Computed values

PBE0-D3(BJ) gives gaseous cyclo[CHCHCHCHCHCHCHCH] a C-H interatomic distance of 1.09 Å, a d_min(C-C) of 1.330 Å and a longest C–C bond distance of 1.46 Å. RPBE//rev-vdW-DF2 predicts that the (201) surface of NiSi (Pnma) (outer planes as cut: Si/Ni/Ni/Si at depths of 0.0/0.1/0.9/1.0 Å, axes: 5.2 × 3.4 × 5.6 Å) (remark: not checked against measurements) has an E_surf of 1.87 J/m2. r2SCAN + T-matrix and Boltzmann transport gives substitutional Si on the P site (Si_{P}) in InP (defects of charge -1 at 1×10²⁰ cm⁻³, 300 K, single-mode relaxation time approximation, no scattering by free electrons or holes) (remark: this method missed its lab check on dopants that give free carriers; the defect's scattering is probably a little low; the change in the bonds probably reaches beyond the atoms calculated) a ν at 50% cumulative κL of 1.4 THz and a phonon MFP at 50% thermal conductivity accumulation of 560 nm. PBE0-D3(BJ) on r2SCAN+rVV10 geometries gives the reaction Si-O + NH3 → Si-NH2 + H-O of one molecule with one Si-O bond in OSG network (SiCOH) of composition Si30C10O55H30 with a third as many CH3 groups as silicon atoms (one site chosen for a low-lying TS, d(Si–O) = 1.63 Å, ∠Si–O–Si = 126°, 4 O on the attacked Si, 2 Si on the leaving O) (remark: the same calculation in r2SCAN+rVV10 missed its lab check on reaction energies; the glass is a bond-switching model) an energy of reaction from the separated gas molecule and glass, negative when energetically favored of 0.23 eV. r2SCAN predicts that an O atom (bonded to 2 In and 1 Ga; to 3 In and 1 Ga without the defect; 3.32 Å from the defect) at an O vacancy (charge 0; the missing O was bonded to 2 In and 1 Ga; nearest metals In at 1.7 Å, In at 1.8 Å, Ga at 2.2 Å, In at 3.6 Å and Zn at 3.8 Å) in amorphous In-Ga-Zn oxide (In:Ga:Zn = 10:1:1) (remark: not checked against measurements; a learned potential made the glass; it may ionize in a larger cell; with the core hole its sign may differ) has an initial-state contribution to the O 1s binding energy shift from the average over O atoms in the defect-free film of 0.01 eV and a defect-induced initial-state shift in the O 1s binding energy of the same atom of -0.39 eV. PBEsol predicts that TiN(001)/a-Al2O3/TiN(001) stack with an interstitial O (interface 1, 2.5 Å on the electrode side, density per area 8.6×10¹³ cm⁻²) (remark: one site in one model; the defect moves or rebonds away from this site; includes a wider rearrangement of the stack; only its sign was checked against measurements) has a ΔSBH for electrons (positive = increase in effective work function) of -0.08 eV. rev-vdW-DF2 gives the CH3OH adsorbate on Ir(111) precovered with ethylcyclopentadienyl at an areal density of 1.9 nm⁻² (slab cell with a surface area of 1.61 nm²) (remark: this method missed its lab check on clean surfaces) a surface binding energy of the adsorbate, Eb (negative if bound) of -0.58 eV. rev-vdW-DF2 on r2SCAN+rVV10 geometries gives one V atom on suspended graphene with a H-saturated double vacancy, each of its 4 edge atoms bearing one H (remark: not checked against measurements; assumes that the spin changes freely; leaving the opening costs more) a cross-layer diffusion barrier starting at the landing site of 0.86 eV.